First-principles data

formula  symmetry  case  method  result
SnReS2Se2  P3m1, trigonal  -  DFT-LDA  DOS within ~0.2 eV of E_F 0.489 states/eV per atom
CoVO4  Cmmm, orthorhombic  -  GGA-PBE  calculated band-gap energy 0.0 eV
ordered W0.75Mo0.25O2  Imm2, orthorhombic  -  GGA-PBE  electron effective mass m* 0.63 m_e
GeSe  -  ultrathin sheet  GGA-PBE  mean in-plane stiffness (2D Young's modulus) 32.49 N/m